First-principles data

We ran r²SCAN on Ga on P's site at the In core of the 90° Shockley partial in InP (space group F-43m) (Burgers vector 1/6⟨112⟩, line along ⟨110⟩, glide plane (111), core structure: glide set, with the double-period reconstruction, one defect per 16.7 Å of line) (remark: not checked against measurements; includes the potential of a charged line, which depends on the cell) and found that its charge transition level ε(+2/+1) at the dislocation core, relative to the bulk VBM is 0.59 eV and its charge transition level ε(+1/0) at the dislocation core, relative to the bulk VBM is 0.60 eV.